DFT results

bcc Fe (Im-3m) | RPBE | near-Fermi-level density of states (DOS, window half-width ≈ 0.2 eV): 1.031 states/eV per atom | average band velocity magnitude at E$_{F}$: 3.598 10⁵ m/s | spin polarisation of the electronic states near the Fermi level: 27.98 % | maximum site-projected spin moment: 2.366 μ_B | Drude plasma energy ħω_p averaged over directions: 6.377 eV | direction-averaged ρλ: 5.743 10⁻¹⁶ Ω m² [experiment: ordered moment = 2.18 μB (for Fe, spin moment, 3d plus 4s, neutron diffraction), plasma energy = 4.1 eV]
InAlO3 (R3m), -2% biaxial strain in the (11-20) plane | HSE06@PBE | calculated E$_{gap}$: 3.94 eV
Ga7AlN8 (Cm) | LDA | effective mass of electrons: 0.18 m_e
Ba$_{2}$TiSnO$_{6}$ (No. 38), uniaxial strain ∥ [100]: +1.6% | PBEsol | softest optical mode frequency at q = 0 (negative if unstable): 93.90 cm-1 | average ε$_{∞}$: 5.170 | long-wavelength index of refraction (isotropic average): 2.274
TiNiSi2 (Pmn21), +0.8% biaxial strain in the (001) plane | PBEsol | average volume per atom: 12.8 A^3/atom
W4S3Se2Te3 (Pm), -1.5% biaxial strain in the (001) plane | optB88-vdW | strain energy: 6.751 meV atom⁻¹ | average of the two in-plane principal stresses (tension taken as positive): -3.132 GPa
PbNiCo$_{2}$O$_{4}$ (No. 10) | RPBE (remark: doubtful: it includes the strain energy of another functional's geometry) | ΔH$_{f}$: -0.65 eV atom⁻¹
Ta6CN2 (C2/m), +1.2% biaxial strain in the (001) plane | r²SCAN | average volume per atom: 13.7 A^3/atom
3R-WS2 (R3m), +1.6% uniaxial strain along [11-20] | PBE+D3(BJ) | total (electronic + ionic) dielectric constant: 11.9
ZrTa$_{3}$C$_{4}$ (No. 12), biaxially strained by +1% in the (001) plane, cell otherwise fixed | PET-OMat-S (machine-learned potential) | strain energy: 5.014 meV atom⁻¹ | average of the two in-plane principal stresses (tension taken as positive): 6.710 GPa
ordered ZrSe$_{1.5}$S$_{0.5}$, two-dimensional crystal, +1.5% equibiaxial in-plane strain | GFN1-xTB (tight binding) | direction-averaged hole mass m$_{h}$ (harmonic mean): 0.473 m_e | strain energy: 3.725 meV atom⁻¹ | avg. in-plane σ$_{2D}$ (tension > 0): 0.902 N/m
Pt2GeSi (Pmc21) | PW91 | near-Fermi-level density of states (DOS, window half-width ≈ 0.2 eV): 0.246 states/eV per atom